Calculated properties

rhombohedral SbBPAs (R3m, No. 160) by rVV10 → D(E) averaged from about 0.2 eV below to about 0.2 eV above E$_{F}$ 0.235 states/eV per atom, Fermi velocity averaged over the Fermi surface 12.48 10⁵ m/s
rhombohedral ordered CdSnS$_{0.5}$Se$_{0.5}$Te (R3m, No. 160) by PBEsol → D(E) averaged from about 0.2 eV below to about 0.2 eV above E$_{F}$ 0.115 states/eV per atom
hexagonal UPtSn (P$\bar{6}$2m, No. 189), ε_[1$\bar{1}$00] = +1%, uniaxial by LDA → D(E) averaged from about 0.2 eV below to about 0.2 eV above E$_{F}$ 2.619 states/eV per atom, spin polarization near the Fermi level 71.67 %, largest atomic spin magnetic moment 2.179 Bohr magnetons
monoclinic TaSnS$_{3}$Se (Pm, No. 6) by r2SCAN → D(E) averaged from about 0.2 eV below to about 0.2 eV above E$_{F}$ 0.392 states/eV per atom
tetragonal La$_{2}$FeIr$_{4}$Si$_{3}$ (P$\bar{4}$m2, No. 115) by PBEsol (remark: not the ground state) → D(E) averaged from about 0.2 eV below to about 0.2 eV above E$_{F}$ 0.538 states/eV per atom, spin polarization near the Fermi level -4.10 %, isotropic shear modulus μ (Hill approximation) 71.57 GPa, E$_{VRH}$ 189.3 GPa, elastic stiffness constant C$_{11}$ 267.1 GPa, elastic stiffness constant C$_{12}$ 133.9 GPa
Cu4PdSn (C2) by PBEsol → D(E) averaged from about 0.2 eV below to about 0.2 eV above E$_{F}$ 0.331 states/eV per atom
Hg3PdGa2Al3 (P-62m), on the lattice of Mg3PdGa2Al3 by HSE06 → D(E) averaged from about 0.2 eV below to about 0.2 eV above E$_{F}$ 0.315 states/eV per atom, elastic stiffness constant C$_{11}$ 106.8 GPa, elastic stiffness constant C$_{12}$ 110.7 GPa, elastic stiffness constant C$_{13}$ 92.71 GPa, elastic stiffness constant C$_{33}$ 101.2 GPa, elastic stiffness constant C$_{44}$ -8.86 GPa
orthorhombic Mg$_{3}$YTe$_{4}$ (Cmmm, No. 65) by PBEsol → D(E) averaged from about 0.2 eV below to about 0.2 eV above E$_{F}$ 0.368 states/eV per atom
tetragonal Mn$_{5}$Fe$_{2}$Co$_{3}$ (P4/mmm, No. 123) by SOGGA (remark: doubtful: the average over energy may be far from the value at the Fermi level itself, and can even change the other way) → D(E) averaged from about 0.2 eV below to about 0.2 eV above E$_{F}$ 0.966 states/eV per atom
tetragonal Ba$_{2}$IrO$_{4}$ (I4/mmm, No. 139), (001)-plane biaxial strain: -1% by LDA → D(E) averaged from about 0.2 eV below to about 0.2 eV above E$_{F}$ 0.477 states/eV per atom, strain energy E$_{s}$ 3.388 meV atom⁻¹, average in-plane stress (tensile positive) -3.702 GPa
tetragonal BaCd$_{4}$GeSi$_{2}$ (P4/mmm, No. 123) by r2SCAN → D(E) averaged from about 0.2 eV below to about 0.2 eV above E$_{F}$ 0.232 states/eV per atom, isotropic shear modulus μ (Hill approximation) 27.84 GPa, E$_{VRH}$ 71.81 GPa, elastic stiffness constant C$_{11}$ 86.00 GPa, elastic stiffness constant C$_{12}$ 38.08 GPa, elastic stiffness constant C$_{13}$ 44.39 GPa
hexagonal InPbSb (P6$_{3}$mc, No. 186) by LDA → D(E) averaged from about 0.2 eV below to about 0.2 eV above E$_{F}$ 0.397 states/eV per atom
ThCr2Si2-type NpCo$_{2}$Si$_{2}$ by r2SCAN (remark: not the ground state) → D(E) averaged from about 0.2 eV below to about 0.2 eV above E$_{F}$ 0.755 states/eV per atom, spin polarization near the Fermi level 40.66 %, largest atomic spin magnetic moment 3.334 Bohr magnetons
orthorhombic CoCu$_{5}$Pd$_{3}$ (Imm2, No. 44) by r2SCAN → D(E) averaged from about 0.2 eV below to about 0.2 eV above E$_{F}$ 0.407 states/eV per atom, spin polarization near the Fermi level -24.89 %, largest atomic spin magnetic moment 2.132 Bohr magnetons
monoclinic NiAl$_{2}$ (C2/m, No. 12), (100)-plane biaxial strain: -1.5% by LDA → D(E) averaged from about 0.2 eV below to about 0.2 eV above E$_{F}$ 0.431 states/eV per atom, strain energy E$_{s}$ 4.333 meV atom⁻¹, average in-plane stress (tensile positive) -3.464 GPa
trigonal KHf$_{2}$Cl$_{6}$ (P$\bar{3}$1m, No. 162) by r2SCAN → D(E) averaged from about 0.2 eV below to about 0.2 eV above E$_{F}$ 0.887 states/eV per atom
tetragonal MgGa$_{6}$Al (P4/mmm, No. 123), at a pressure of 10 GPa by HSE06 → D(E) averaged from about 0.2 eV below to about 0.2 eV above E$_{F}$ 0.288 states/eV per atom
monoclinic Ca$_{2}$WTiO$_{6}$ (C2/m, No. 12) by r2SCAN → D(E) averaged from about 0.2 eV below to about 0.2 eV above E$_{F}$ 0.340 states/eV per atom
trigonal Sc$_{2}$CuGa$_{3}$ (P3m1, No. 156) by N12 → D(E) averaged from about 0.2 eV below to about 0.2 eV above E$_{F}$ 0.342 states/eV per atom
rhombohedral Ta$_{2}$In$_{2}$C (R$\bar{3}$m, No. 166) by HSEsol → D(E) averaged from about 0.2 eV below to about 0.2 eV above E$_{F}$ 0.291 states/eV per atom
Ni3In (Pm-3m), +3.6% shear strain between [110] and [001] by HISS → D(E) averaged from about 0.2 eV below to about 0.2 eV above E$_{F}$ 0.201 states/eV per atom, spin polarization near the Fermi level 14.43 %, largest atomic spin magnetic moment 0.858 Bohr magnetons
tetragonal Ru$_{3}$CoNiAl$_{5}$ (P4mm, No. 99) by r2SCAN → D(E) averaged from about 0.2 eV below to about 0.2 eV above E$_{F}$ 0.510 states/eV per atom
tetragonal Ta$_{2}$Ir$_{2}$Zn (P4/mbm, No. 127) by r2SCAN → D(E) averaged from about 0.2 eV below to about 0.2 eV above E$_{F}$ 0.484 states/eV per atom
orthorhombic Co$_{4}$Al$_{3}$Ge (Pmmm, No. 47), -3% axial strain along [001] at fixed cross-section by TASK → D(E) averaged from about 0.2 eV below to about 0.2 eV above E$_{F}$ 0.365 states/eV per atom, spin polarization near the Fermi level 61.33 %, largest atomic spin magnetic moment 0.510 Bohr magnetons